Simulation summary

DFT (r2SCAN) gives Sr<sub>13</sub>Mg<sub>2</sub> (P-1, no. 2) a ΔH<sub>f</sub> of 0.01 eV atom⁻¹.

DFT (r2SCAN) gives γ-brass Au<sub>9</sub>In<sub>4</sub> a ΔH<sub>f</sub> of -0.15 eV atom⁻¹.

DFT (r2SCAN) predicts that Th<sub>5</sub>Fe<sub>19</sub>P<sub>12</sub> (C2/m, no. 12) has a ΔH<sub>f</sub> of -0.63 eV atom⁻¹.

DFT (r2SCAN) gives Sr2Pt4AlGe3 (P-4m2) a ΔH<sub>f</sub> of -0.91 eV atom⁻¹.

r²SCAN+U gives Sr<sub>2</sub>Ca<sub>2</sub>Mn<sub>3</sub>TiO<sub>12</sub> (Pm, no. 6) a ΔH<sub>f</sub> of -2.75 eV atom⁻¹.

DFT (r2SCAN) predicts that Ni<sub>9</sub>GaSi<sub>2</sub> (P4/mmm, no. 123) has a ΔH<sub>f</sub> of -0.39 eV atom⁻¹.

r²SCAN+rVV10 gives KAuAmSe<sub>3</sub> (Cmcm, no. 63) a ΔH<sub>f</sub> of -1.17 eV atom⁻¹.

DFT (r2SCAN) gives Ti<sub>4</sub>ZnSi<sub>7</sub> (I-4m2, no. 119) a ΔH<sub>f</sub> of -0.51 eV atom⁻¹.